First-principles data

The etch step NF3(g) → 2 F (each on 1 Hf) + NF (on 1 O), with the surface's Hf-O parted (NF3 breaking its N-F bond) on bare amorphous HfO2 surface (in-plane supercell area: 1.19 nm2) was studied in r2SCAN+rVV10 (remark: not checked against measurements; one patch of a glass that a learned potential made), where its Ea from the adsorbed state equals 0.05 eV, its transition-state energy relative to the separated reactants equals -0.55 eV, its Ea,rev equals 4.50 eV and its overall barrier (largest rise from any state to a later one) equals 0.05 eV.

Within LC-ωPBE-D3(BJ)/SMD//B3LYP-D4 with no outer waters, the aqueous conversion of [ZnI2(H2O)2] (tetrahedral, singlet) to [ZnI2(H2O)4] (octahedral, singlet) (mass-balanced with liquid-phase water) (remark: not checked against measurements) is found to have a change in standard Gibbs free energy at 25 °C of 43.2 kJ/mol.

F_C in 3C-silicon carbide (charge state +2, 1 unpaired electron, free-carrier scattering neglected, defect concentration 1 × 10²⁰ cm⁻³) was studied in PBEsol (partly with r2SCAN force constants) + T-matrix and Boltzmann transport (remark: the same calculation in r2SCAN missed its lab check on dopants that give free carriers; leaves out scattering by the defect's spin or reorientation; may not be converged in the phonon mesh; from a small supercell, whose images affect the defect strongly; rough, as an atom is too loosely held to be harmonic), where its κL (300 K, defect mass perturbation only) equals 465 W m-1 K-1.

An O atom (of a hydroxyl; neighbours Ga at 1.90 Å (which has 4 O), Zn at 2.03 Å (4 O), Zn at 2.15 Å (5 O); H at 1.022 Å; 1.02 Å from the defect) at interstitial H (charge -1; as a hydroxyl; nearest metals Ga at 2.3 Å, Zn at 2.4 Å, Zn at 2.5 Å, Zn at 2.6 Å and In at 2.6 Å) in amorphous InGaZnO4 quenched at 3 K/ps was studied in HSE06 on r2SCAN geometries (remark: such values missed their lab check; a learned potential made the glass; it may ionize in a larger cell; metals trap two of the electrons, and in HSE06 such forms are almost never as stable as charge +1; the sign means little, as η is near 1), where its NQCC C_Q for ¹⁷O equals 3.89 MHz and its quadrupolar asymmetry parameter ηQ equals 0.87.

The band of the Hf-Cl stretch of Cl bonded to Hf (one mode per cell) at the reacting site before the step O-HfCl2(OH)* + H2O → O-HfCl(OH)2* + HCl (earlier: HfCl4 binds at O-H and loses Cl as HCl, then H2O replaces the grafted group's Cl with OH, releasing HCl) on Q³ α-cristobalite SiO2(101) surface (4.9 SiOH nm⁻²) (slab model with a cell area of 1.6 nm²) was studied in r2SCAN+rVV10 (remark: not checked against measurements; less sure, as it couples to atoms that were held), where its out-of-plane IR intensity per cell equals 39 km/mol.

Within RPBE, N on S's site next to N on S's site in 2H-WS2 (space group P63/mmc) (2H polytype, at the measured lattice, charge 0, Cs symmetry, local vibrational mode: the 3rd highest of 8, shared by the defect's N and N) is found to have a mode frequency (harmonic) of 589 cm-1.

Within r2SCAN molecular dynamics, one impact of a neutral 25 eV Ar atom on (100)-oriented Si slab with a 2×1 reconstruction and every dimer atom singly terminated by Br (impinging along the normal, 0.1 Å off the middle of the widest gap between top atoms, lateral distances 1.90 Å to Si sitting 1.2 Å below the top and 0.15 Å to Si sitting 2.5 Å below the top, 0 K slab, depths referenced to the host's top atom (positive below, negative above)) (remark: the slab is thin for this impact; one trajectory, not a mean) is found to have a depth of the impinging particle after 568 fs of simulation time of 3.24 angstrom.

Within r²SCAN, an O atom (neighbours In at 2.14 Å (which has 5 O), In at 2.14 Å (6 O), In at 2.16 Å (6 O); 2.52 Å from the defect) at interstitial H (charge -1; as H on metal; nearest metals Zn at 1.6 Å, In at 2.2 Å, Zn at 2.4 Å, In at 3.1 Å and Zn at 3.1 Å) in amorphous oxide of In and Zn in the atomic ratio 1:2 (remark: not checked against measurements; a learned potential made the glass; usually not the lowest form at this charge; without the cell's charged background, about 0.2 eV higher per unit of positive charge; with the core hole its sign may differ) is found to have an O 1s XPS binding energy shift (initial-state approximation) referenced to the mean of all O sites in the defect-free film of -0.55 eV and an O 1s binding energy shift in the initial-state approximation, relative to the same atom without the defect of -0.76 eV.

An O atom (bonded to 2 In and 1 Ga; 3.96 Å from the defect) at two interstitial H from a split H2 (charge 0; as one H on metal and a hydroxyl; the metals nearest to either H are In at 1.8 Å, Ga at 2.6 Å, In at 2.7 Å, In at 2.7 Å and In at 2.8 Å) in amorphous oxide of In and Ga in the atomic ratio 2:1 was studied in r²SCAN (remark: not checked against measurements; a learned potential made the glass; with the core hole its sign may differ), where its O 1s XPS binding energy shift (initial-state approximation) referenced to the mean of all O sites in the defect-free film equals 0.32 eV and its O 1s binding energy shift in the initial-state approximation, relative to the same atom without the defect equals 0.30 eV.

The band of the rock of CH3 bonded to Pt (mixed with the bend of CH bonded to two C and Pt; 5 modes per cell) at the reacting site after the step Pt(MeCp)Me3 → Pt(MeCp)Me2* + Me* on Ir(111) (clean) (slab model with a cell area of 1.0 nm²) was studied in r2SCAN+rVV10 (remark: such values missed their lab check in r2SCAN+rVV10; other bonds also changed, which the equation doesn't show; the product may have lower forms), where its mean harmonic wavenumber weighted by IR intensity equals 808 cm-1 and its harmonic band position after H → D exchange equals 599 cm-1.

Within CCSD(T) with measured sublimation enthalpies, the reaction Rh(acac)(cod)(g) + 67/2 O3(g) → Rh(s) + 13 CO2(g) + 67/2 O2(g) + 19/2 H2O(g) (acac: acetylacetonate, cod: 1,5-cyclooctadiene) is found to have a reaction enthalpy at 298 K of -125.93 eV.

the reaction Al(C2H5)3* → Al(C2H5)2* + C2H5* on Al-terminated θ-CuAl2(001) precovered with 2.2 hfac per nm² (1.83 nm² cell, hfac: hexafluoroacetylacetonate) was studied in RPBE//rev-vdW-DF2 (remark: the layer rearranges into a lower form than its reference; the barrier may be too high, as the path starts above the reactants' lowest state; the surface itself rearranges; counts from the reactant's rearranged layer; the top may be too high, as its layer is in a higher form than the reactant's; the search may have missed a lower arrangement of the layer; only an estimate, as no saddle converged; the reactant is unbound in this method, so this means little), where its activation barrier relative to the adsorbed reactant equals 0.44 eV.

C on O's site in rutile SnO2 (space group P42/mnm) (net spin 1 μB at charge +5 and 0 μB at charge +4, in a metastable form at charge +4) was studied in HISS (remark: it has rearranged away from the named sites; one charge is never the lowest (negative U); the same atoms are lower as another defect; an unsure charge correction), where its configuration-coordinate difference ΔQ between the q = +5 and q = +4 equilibrium geometries equals 4.84 amu^½ Å and its ΔR_max between charge states +5 and +4 equals 0.31 angstrom.

Within r2SCAN-D4//ωB97X-D3(BJ), the reactant complex of the gas-phase protolysis Cu(iPr-amd) + CH3CH(CH3)OH → Cu(CH3CH(CH3)O) + HiPr-amd (singlet; HiPr-amd: N,N'-diisopropylacetamidine, iPr-amd: N,N'-diisopropylacetamidinate) (remark: not checked against measurements) is found to have an enthalpy minus the summed enthalpies of the isolated reactants, all at 298 K of -109.3 kJ/mol.

the gas-phase ligand exchange SnH3Cl + AlH3 → SnH4 + AlH2Cl was studied in ωB97X-D3(BJ), where its S(products) − S(reactants) at 298 K and 1 bar equals -1.6 J/(mol K) and its reaction zero-point energy change ΔE_ZPE equals 1.8 kJ/mol.

aqueous-phase scission of the Si-N linkage of the cluster Si(NH2)F2-NHSiH3 (model for Si3N4) by HO2⁻, keeping the anion's O-O bond unbroken (3 additional explicit water molecules, 1 M etchant, associative mechanism) was studied in ωB97M-V/SMD//B3LYP-D4 (remark: this method missed its lab check), where its electronic energy of the reactant complex relative to the isolated reactants equals -37.8 kJ/mol, its electronic energy of the first transition state (Si-O bond formation) relative to the separated reactants equals -24.5 kJ/mol, its ΔEel (separated reactants → INT1 adduct) equals -99.3 kJ/mol, its electronic energy change from the isolated reactants to transition state 2 (hydrogen transfer) equals -66.2 kJ/mol, its INT2 (adduct) electronic energy relative to infinitely separated reactants equals -86.1 kJ/mol and its electronic energy of the third transition state relative to the separated reactants (Si-O forms and 2 H transfers) equals -52.9 kJ/mol.